Simulation summary

DFT (PBEsol) predicts that TlNbO4 [P2/c, No. 13] (on the lattice of InNbO4) has an electron effective mass of 0.86 electron masses. BLYP predicts that Pb2CdZnSe4 [Pm] has an electron effective mass of 0.53 electron masses. DFT (PBEsol) predicts that ZnAl2HfN4 [Pm, No. 6] has an electron effective mass of 0.32 electron masses. DFT (PBEsol) gives NaMgSbI6 [P312] (remark: doubtful) an electron effective mass of 0.91 electron masses. r2SCAN meta-GGA predicts that CuInW2O8 [C2/c, No. 15] has an electron effective mass of 1.51 electron masses. r2SCAN meta-GGA predicts that Ta4Co5P5 [I-4, No. 82] (at 4 GPa) (remark: doubtful) has an electron effective mass of 2.61 electron masses. DFT (PBEsol) gives BaLaAlS4 [P21/m, No. 11] an electron effective mass of 0.66 electron masses. mTASK gives Rb2SiAsP [Ima2, No. 46] (on the lattice of K2SiAsP) an electron effective mass of 0.92 electron masses. HSE06 hybrid DFT predicts that Pb2AuCuS2F2 [P-4m2, No. 115] has an electron effective mass of 0.38 electron masses. rev-vdW-DF2 gives HfNAt [Pmmn, No. 59] an electron effective mass of 0.38 electron masses. DFT (PBEsol) gives CsAgAu2Se2 [C2/m, No. 12] (+1.6% biaxial strain in the (001) plane, other dimensions held) (remark: doubtful) an electron effective mass of 0.35 electron masses. r2SCAN+D3(BJ) predicts that C8H8BrNSe2 [P21] has an electron effective mass of 2.32 electron masses. r2SCAN+rVV10 predicts that R-phase BiFeO3 has an electron effective mass of 3.10 electron masses. r2SCAN+rVV10 gives YInGaN3 [Imm2] an electron effective mass of 0.13 electron masses. r2SCAN meta-GGA gives Mg3Hg2SeTe4 [R3m, No. 160] (-1% biaxial strain in the (0001) plane) an electron effective mass of 0.09 electron masses. HSE06 hybrid DFT gives Rb3TaS4 [I-43m, No. 217] an electron effective mass of 0.87 electron masses.